Calculated properties

Within r²SCAN+D3(BJ), Hf3S4Te2 (#12) is found to have a density of states within about 0.2 eV of the Fermi level of 0.102 states/eV per atom.
Within DFT-r2SCAN, WTi5Al2 (P-4m2) is found to have a density of states within about 0.2 eV of the Fermi level of 1.123 states/eV per atom, a spin polarisation near the Fermi level of 18.62 % and a largest spin moment on one atom of 0.424 μB.
Within DFT-HSE06, BaAgPb6 (#123) is found to have a density of states within about 0.2 eV of the Fermi level of 0.350 states/eV per atom.
LuZrInAl (#99) was studied in MVS, where its density of states within about 0.2 eV of the Fermi level equals 0.730 states/eV per atom and its mean Fermi velocity equals 3.581 10⁵ m/s.
Ti6O (#162) (+1% uniaxial strain along [0001]) was studied in MGGAC, where its density of states within about 0.2 eV of the Fermi level equals 0.635 states/eV per atom.
VSiO2 (#166) was studied in r²SCAN+rVV10, where its density of states within about 0.2 eV of the Fermi level equals 0.627 states/eV per atom and its mean Fermi velocity equals 3.655 10⁵ m/s.
Within SOGGA, Pt2NiSi3 (#160) (-1% biaxial strain in the (11-20) plane) is found to have a density of states within about 0.2 eV of the Fermi level of 0.398 states/eV per atom.
Within DFT-r2SCAN, Ni2Cu2Al3 (#107) (+2.4% biaxial strain in the (001) plane) is found to have a density of states within about 0.2 eV of the Fermi level of 0.324 states/eV per atom, an energy relative to the unstrained cell of 5.561 meV/atom and a mean in-plane stress, positive in tension of 3.509 GPa.
NiAg4Al5 (P3m1) (-3% biaxial strain in the (0001) plane, other dimensions held) was studied in DFT-r2SCAN, where its density of states within about 0.2 eV of the Fermi level equals 0.345 states/eV per atom and its mean in-plane stress, positive in tension equals -9.035 GPa.
Pd7Ge (#225) (+2.4% biaxial strain in the (001) plane) was studied in DFT-PBEsol, where its density of states within about 0.2 eV of the Fermi level equals 1.276 states/eV per atom, its energy relative to the unstrained cell equals 5.494 meV/atom and its mean in-plane stress, positive in tension equals 2.462 GPa.
La6LuGaO (#216) was studied in DFT-r2SCAN, where its density of states within about 0.2 eV of the Fermi level equals 1.086 states/eV per atom.
Ag2CuGa2 (#12) was studied in DFT-r2SCAN, where its density of states within about 0.2 eV of the Fermi level equals 0.281 states/eV per atom.
Nb8Ru (#139) (+0.5% uniaxial strain along [100]) was studied in DFT-PBEsol, where its density of states within about 0.2 eV of the Fermi level equals 0.935 states/eV per atom, its energy relative to the unstrained cell equals 0.274 meV/atom and its uniaxial stress, positive in tension equals 1.030 GPa.
Within HSEsol, Pd3Ag2 (#123) is found to have a density of states within about 0.2 eV of the Fermi level of 0.441 states/eV per atom.
TaNbPd3 (#99) (on the lattice of TaNbNi3) was studied in vdW-DF-C09, where its density of states within about 0.2 eV of the Fermi level equals 0.674 states/eV per atom.
Within DFT-HSE06, MnRu3Ga4 (#123) is found to have a density of states within about 0.2 eV of the Fermi level of 0.233 states/eV per atom, a spin polarisation near the Fermi level of -1.73 % and a largest spin moment on one atom of 4.285 μB.